{"compound": "monoclinic Ga2O3", "system": "Mo_Ga, Ga site, CN = 4 (O), d_avg = 1.84 Å, M = 0 μB (q = +3), 1 μB (q = +2), metastable at q = +2", "method": "r²SCAN", "remark": "the host also self-traps holes; such energies were too low in their lab check", "vertical optical ionization energy, hole to the valence band, initial charge state +3 [eV]": 2.21}
{"compound": "sapphire (Al2O3)", "system": "Ag_i, total spin moment of 0 μB in the +1 charge state and 1 μB in the 0 charge state", "method": "DD-r²SCAN", "remark": "the same atoms are lower as another defect; one charge is never the lowest (negative U); such values missed their lab check", "vertical optical ionization energy, electron to the conduction band, initial charge state 0 [eV]": 3.84, "vertical photoluminescence energy for hole capture at charge 0 [eV]": 6.31}
{"compound": "diamond cubic Si", "space_group": "Fd-3m", "system": "interstitial N next to interstitial O, net spin 1 μB at charge 0 and 0 μB at charge -1", "method": "HSE06", "remark": "one charge is never the lowest (negative U); such energies were too low in their lab check", "vertical optical ionization energy, electron to the conduction band, initial charge state -1 [eV]": 0.35, "vertical photoluminescence energy for hole capture at charge -1 [eV]": 0.79}
{"compound": "monoclinic ZrO2", "space_group": "P21/c", "system": "interstitial O, net spin 0 μB at charge 0 and 1 μB at charge -1", "method": "DD-r²SCAN", "remark": "a lower electronic state was found; one charge is never the lowest (negative U); such values missed their lab check", "vertical optical ionization energy, electron to the conduction band, initial charge state -1 [eV]": 5.84}
{"compound": "zircon (ZrSiO4)", "system": "V_O, total magnetic moment 1 μB for q = -1 and 0 μB for q = -2, metastable configuration at q = -1", "method": "DD-r²SCAN", "remark": "the spin is unsure; a lower electronic state was found; such values missed their lab check", "vertical optical ionization energy, electron to the conduction band, initial charge state -2 [eV]": 1.97, "vertical photoluminescence energy for hole capture at charge -2 [eV]": 5.71}
{"compound": "monoclinic InGaZnO4", "space_group": "#10", "system": "nearest-neighbor Sn_In–W_In pair, cation-ordered, two In sites, one 6-fold O-coordinated at a mean 2.19 Å, the other 6-fold O-coordinated at a mean 2.19 Å, total moment 1 μB (charge +3) and 2 μB (charge +2), metastable at charge +3", "method": "r²SCAN", "remark": "the pair isn't bound at some charges; such energies were too low in their lab check", "vertical optical ionization energy, electron to the conduction band, initial charge state +2 [eV]": 1.26, "vertical photoluminescence energy for hole capture at charge +2 [eV]": 0.53}
{"compound": "HfZrO4", "space_group": "Pc", "system": "Mg on Hf's site next to interstitial H, net spin 1 μB at charge 0 and 0 μB at charge -1, in a metastable form at charge -1", "method": "HISS", "remark": "one charge is never the lowest (negative U); the host also self-traps holes; such values missed their lab check", "vertical optical ionization energy, hole to the valence band, initial charge state 0 [eV]": 3.14}
{"compound": "monoclinic HfO2", "space_group": "P21/c", "system": "Mg on Hf's site next to Ti on Hf's site, net spin 1 μB at charge -1 and 0 μB at charge -2", "method": "HSE06", "remark": "one charge is never the lowest (negative U); the host also self-traps holes; such energies were too low in their lab check", "vertical optical ionization energy, hole to the valence band, initial charge state -1 [eV]": 2.45}
{"compound": "wurtzite GaN", "space_group": "#186", "system": "nearest-neighbor P_N–V_Ga pair, total spin moment of 0 μB in the -1 charge state and 1 μB in the -2 charge state", "method": "HSE06", "remark": "the same atoms are lower as another defect; a lower electronic state was found; such energies were too low in their lab check", "vertical optical ionization energy, electron to the conduction band, initial charge state -2 [eV]": 1.56, "vertical photoluminescence energy for hole capture at charge -2 [eV]": 1.65}
{"compound": "anatase TiO2", "space_group": "I41/amd", "system": "Cr on Ti's site, net spin 2 μB at charge +2 and 1 μB at charge +1", "method": "DD-r²SCAN", "remark": "the same atoms are lower as another defect; the spin is unsure; the host also self-traps holes; such values missed their lab check", "vertical optical ionization energy, hole to the valence band, initial charge state +2 [eV]": 2.29}
{"compound": "bixbyite In2O3", "space_group": "#206", "system": "Mg_In, In site, CN = 6 (O), d_avg = 2.19 Å, M = 1 μB (q = 0), 0 μB (q = -1), metastable at q = -1", "method": "DD-r²SCAN", "remark": "the same atoms are lower as another defect; the host also self-traps holes; such values missed their lab check", "vertical optical ionization energy, hole to the valence band, initial charge state 0 [eV]": 2.77}
{"compound": "hexagonal BN", "system": "Si_B, total spin moment of 0 μB in the +1 charge state and 1 μB in the 0 charge state", "method": "HISS", "remark": "such values missed their lab check", "vertical optical ionization energy, electron to the conduction band, initial charge state 0 [eV]": 4.25, "vertical photoluminescence energy for hole capture at charge 0 [eV]": 2.01}
{"compound": "zircon-type HfSiO4", "system": "F_O, total spin moment of 0 μB in the +1 charge state and 1 μB in the 0 charge state", "method": "r²SCAN", "remark": "one charge is never the lowest (negative U); such energies were too low in their lab check", "vertical optical ionization energy, electron to the conduction band, initial charge state 0 [eV]": 3.83, "vertical photoluminescence energy for hole capture at charge 0 [eV]": 2.16}